Calculated properties

formula; symmetry; system; functional; remark; result
3C-GaP; -; Te_P-V_Ga complex, charge -1, spin 1/2, about Cs symmetry, nucleus: Te with 3 Ga at 2.60 to 2.63 Å, part of the defect, 3.59 Å from the atom with the most spin; DD-PBE0 on HSE06 geometries; -; net spin on the atom (in its Voronoi cell) 0.015 electrons
reactant complex of the gas-phase abstraction Co(tmeda)Cl2 + Cl → Co(CH3N(CH3)CH2CHN(CH3)CH3)Cl2 + HCl; -; "triplet; tmeda: tetramethylethylenediamine"; PW6B95-D3(BJ)//ωB97X-D3(BJ); not checked against measurements; enthalpy at 298 K relative to the separated reactants -112.0 kJ/mol
4H-SiC; -; Mg_Si-Mg_Si complex, 4H polytype, charge -1, spin 3/2, on the hexagonal site of Si and the quasi-cubic site of Si, about C1 symmetry, nucleus: C with 3 Si at 1.85 to 1.87 Å and 1 Mg at 2.17 Å, 3.52 Å from the atom with the most spin; HSE; -; "isotropic ¹³C hyperfine coupling a 15.5 MHz; axial ¹³C hyperfine coupling b (A∥ = a + 2b) 17.4 MHz; net spin on the atom (in its Voronoi cell) 0.551 electrons; net s spin on the atom (in its PAW sphere) 0.017 electrons; net p spin on the atom (in its PAW sphere) 0.294 electrons"
a-In–Ga–Zn–O with cation ratio In:Ga:Zn = 1:3:6; -; O atom (neighbours Ga at 1.87 Å (which has 4 O), Ga at 1.94 Å (4 O), Zn at 2.02 Å (4 O), In at 2.28 Å (6 O)), defect-free quenched configuration #6, spectral broadening 1 eV, measured ZnO peak used as the energy calibration standard; r2SCAN with half a core hole; "such values missed their lab check; a learned potential made the glass"; "onset of the O K-edge absorption (where the cross-section reaches 0.25 Mb) 532.76 eV; centroid of the O K-edge absorption (over 528 to 548 eV) 539.18 eV; peak energy of the O K-edge absorption (1st of 2 peaks) 535.0 eV; peak energy of the O K-edge absorption (2nd of 2 peaks) 538.2 eV"
a Si dangling bond (backed by two Si and one O) with added H near the interface of Al-doped HfO2/SiO2 on Si(001); -; 0.5 Å into the Si from interface 4, the lower (001) face of Si against SiO2; r²SCAN; "one site in one model; a lower structure may be missing; the same calculation in HSE06 missed its lab check"; passivation reaction energy (negative if exothermic) exchanging atoms with H2 molecules (Fermi level at mid-gap of Si) -1.33 eV
reaction HCOOH* → HCO* + OH* on Ir(111) precovered with 2.5 Me-amd per nm²; -; 1.61 nm² cell, Me-amd: N,N'-dimethylacetamidinate; harmonic transition-state theory on rev-vdW-DF2; this method missed its lab check on clean surfaces' barriers; "log10 of the forward rate constant in s⁻¹ (200 °C) 6.2; log10 of the forward rate constant in s⁻¹ (300 °C) 6.9; log10 of the forward rate constant in s⁻¹ (400 °C) 7.4; log10 of the backward rate constant in s⁻¹ (300 °C, per site at unit coverages) 9.6"
amorphous Al3O3N with one added Rh atom; -; most stable site in each amorphous cell, cell-averaged; PBEsol on r2SCAN geometries; "not checked against measurements; a learned potential made the glass"; "transition level above valence band (+3/+2) 0.12 eV; transition level above valence band (+2/+1) 0.55 eV; transition level above valence band (+1/-1) 2.10 eV"
Ga3AlP4; P-43m; interstitial Mg, an ordered alloy; r²SCAN; -; "Bader charge of the Mg atom (defect charge +2) 1.65 e; Bader charge of the Mg atom (defect charge 0) 1.62 e"
ZnSe (space group F-43m) doped with As to 1.4×10²¹ cm⁻³ (6.25% substitution of Se); -; periodic charge-neutral doping, pristine r2SCAN lattice constants; r²SCAN; not checked against measurements; change from spin-orbit coupling in the Fermi level's depth in the band (undoped host with as many holes in rigid bands) 0.102 eV
α-cristobalite SiO2(101) surface with 4.9 single silanol groups/nm²; -; "reaction O-Ge(OEt)3* + NH3 → O-Ge(NH2)(OEt)2* + EtOH (co-reactant's ligand exchange; following O-H* + Ge(OEt)4 → O-Ge(OEt)3* + EtOH; the grafted Ge is bonded to one O of the surface), computational cell spanning 1.63 nm^2"; transition-state theory on rev-vdW-DF2//r2SCAN+rVV10; "r2SCAN+rVV10 missed its lab check on barriers; a higher saddle may lie on the way; the products lie above the transition state"; "log10 of the rate of crossing the barrier in s⁻¹ (from the gas at 1 Torr, per free site, 100 °C) 0.0; log10 of the rate of crossing the barrier in s⁻¹ (from the gas at 1 Torr, per free site, 200 °C) 0.2; log10 of the rate of crossing the barrier in s⁻¹ (from the gas at 1 Torr, per free site, 300 °C) 0.2; log10 of the rate of crossing the barrier in s⁻¹ (from the gas at 1 Torr, per free site, 400 °C) 0.3; log10 of the rate constant of crossing the barrier in s⁻¹ (from the adsorbed state, 100 °C) 2.0; log10 of the rate constant of crossing the barrier in s⁻¹ (from the adsorbed state, 200 °C) 3.9"
breakdown of CH3NC(CH3)NCH already adsorbed on Co/Si-terminated CoSi2(110) into CH3CNCH* and CH3N*; -; -; harmonic transition-state theory on rev-vdW-DF2; this method missed its lab check on barriers; "log10 of the forward rate constant in s⁻¹ (200 °C) 4.4; log10 of the forward rate constant in s⁻¹ (300 °C) 5.9; log10 of the forward rate constant in s⁻¹ (400 °C) 6.9; log10 of the backward rate constant in s⁻¹ (300 °C, per site at unit coverages) 2.4"
Al adatom on free-standing monolayer SnSe (puckered); -; -; rev-vdW-DF2; such values missed their lab check; "transition level above valence band (+2/+1) -0.60 eV; transition level below conduction band (+2/+1) 1.61 eV; transition level relative to the vacuum level (+2/+1) -5.13 eV; transition level above valence band (+1/-1) 0.94 eV; transition level below conduction band (+1/-1) 0.07 eV; transition level relative to the vacuum level (+1/-1) -3.59 eV"